Simulation summary

CsCuNpS3 (space group Cmcm) | r²SCAN+rVV10 | mean Bader effective charge Q$_{B}$ of Cs: 0.82 e | mean Bader effective charge Q$_{B}$ of Cu: 0.46 e | mean Bader effective charge Q$_{B}$ of Np: 1.99 e | mean Bader effective charge Q$_{B}$ of S: -1.09 e